Calculations on Mg₃ZnS₄(112̄0) (space group R3̄m, no. 166) (7.3 Å film) with GGA-PBEsol yield a calculated minimum vertical band gap of 1.672 eV.
With GGA-PBE, we obtain for Pd₄SeS₇ (space group R3, no. 146) a formation enthalpy of -0.20 eV per atom.
With GGA-PBEsol, we obtain for W₃Ge₂Si₄ (space group C2/m, no. 12) a cell parameter a of 12.14 angstrom, a b-axis lattice constant of 4.582 angstrom, a c of 4.579 angstrom, a calculated density of 10.75 g/cm3, a mean NN distance of 2.602 angstrom and a β angle of the conventional unit cell of 100.8 °.
Calculations on the (001) surface of MgFe2O3 (space group I4/mmm) (12.9 Å film) with GGA-PBEsol yield a density of states within about 0.2 eV of the Fermi energy of 0.499 states/eV per atom, a degree of spin polarisation around EF of -88.40 % and a highest spin moment of any atom of 3.354 μ_B.
With revTPSS, we obtain for a neutral silicon-on-germanium antisite (Si(Ge)) (site 2 of 4) in SnSi₄CGe₄ (space group Cm, no. 8) (30-atom cell, from the pure elements) (remark: doubtful: it includes the strain energy of another functional's geometry) an E_form of 0.03 eV.
With GGA-PBE, we obtain for Ti3MoCo2 (space group Fmm2) a formation enthalpy of -0.23 eV per atom.
With r²SCAN, we obtain for a neutral Mn-on-Au antisite in AuMn (space group Pm-3m) (32-atom cell, Mn-rich) (remark: doubtful: it includes the strain energy of another functional's geometry) an E_form of 0.25 eV.
With LDA, we obtain for the (100) surface of K2PtH4 (space group I4/mmm) (14.2 Å film) a calculated bandgap energy of 2.28 eV.
With GGA-PBEsol, we obtain for a neutral Ga vacancy (site 4 of 4) in Ga4Al2N5P (space group P3m1) (36-atom cell) (remark: doubtful) a density of states within about 0.4 eV of the Fermi energy of 0.182 states/eV per atom.
With GGA-PBE, we obtain for Co₂PtPd (space group Pmmm, no. 47) a cell parameter a of 2.678 angstrom, a b-axis lattice constant of 3.732 angstrom, a c of 5.364 angstrom, a calculated density of 12.99 g/cm3, a mean NN distance of 2.650 angstrom and a smallest interatomic separation of 2.641 angstrom.
Calculations on SnS(010) (space group Pnma, no. 62) (8.0 Å film) with MS2 yield a VBM depth below vacuum of 5.22 eV. In experiments on SnS (Pnma), the ionisation energy is 4.71 eV (single crystal, 300 K, XPS).
Calculations on alpha-Ga₂O₃ with HSE06@PBE yield a calculated bandgap energy of 4.45 eV. In experiments on it, the band gap is 5.1 eV (α, corundum).